Calculated properties

Formula & Symmetry & System & Theory & Result & measured \\
\hline
Nb2Pt & I4/mcm & -0.8% biaxial strain in the (001) plane & r2SCAN+SOC & computed band gap 0.00 eV & unstrained Nb2Pt (P42/mnm): band gap 0 eV (a metal, no gap) \\
HfRuTiSi2 & I-4m2 & - & MACE-MPA-0 (machine-learned potential) & volume 15.5 Å³ per atom & - \\